DFT results

formula & space group & functional & bulk modulus B [GPa] \\
\hline
tetragonal Ti$_{4}$NbIn$_{3}$ & P4/mmm & DFT-r2SCAN & 118 \\
GdCdGa & P-62m & DFT-r2SCAN & 72 \\